First-principles data

When the reaction Mo(NtBu)2(NMe2)2 → Mo(NtBu)2(NMe2)* + NMe2* (Mo(NtBu)2(NMe2)2 = bis(tert-butylimido)bis(dimethylamido)molybdenum) at a full inhibitor layer of acetylacetone (enol) (bound by Hacac → C5H7O2* + ½ H2; 3.3 per nm²) on pristine Mo(110) (1.54 nm² cell) is calculated with r2SCAN+rVV10 (remark: not checked against measurements; from a constrained structure, not a true saddle), the E_TS relative to the separated reactants is 4.65 eV, the E_a from the adsorbed state is 5.44 eV and the change in transition-state energy due to the inhibitor (inhibited − uninhibited, most favorable site on each) is 9.31 eV.

We ran r2SCAN with a full core hole on an O atom (neighbours Ga at 1.77 Å (which has 4 O), Zn at 1.91 Å (4 O), Zn at 1.94 Å (5 O)) in reduced-density amorphous InGaZnO₄ (ρ = 5.53 g cm⁻³) (defect-free, quenched sample 2, 1 eV broadening, energy scale calibrated to ZnO's measured peak) (remark: such values missed their lab check; a learned potential made the glass) and found that its E_onset (O K-edge, σ = 0.25 Mb) is 532.12 eV, its centre of gravity of the oxygen K-edge X-ray absorption spectrum over 528–548 eV is 538.51 eV, its O K-edge XAS peak position (1st of 2 peaks) is 535.5 eV and its energy of the 2nd of 2 peaks in the O K-edge XANES is 537.5 eV.